Ru4Sc3Ti (No. 229); DFT-PBEsol; volume per atom: 15.4 A^3/atom
TaNbC (P3m1), 1 + 1 superlattice; AM05; volume per atom: 13.7 A^3/atom
AlN3ScY (No. 156), biaxially strained by -2% in the (0001) plane; DFT (r2SCAN); volume per atom: 11.0 A^3/atom
NaZnAs (P4/nmm), -2.25% biaxial strain in the (001) plane; DFT-PBEsol; volume per atom: 19.3 A^3/atom